DFT results

| Compound | Space group | Method | Orbital moments (spins along c, Fe) [μB] | Orbital moments (spins along a, Fe) [μB] |
|---|---|---|---|---|
| Ca$_{2}$Fe$_{2}$O$_{5}$ | Pbam | r2SCAN + SOC | 0.017 | 0.018 |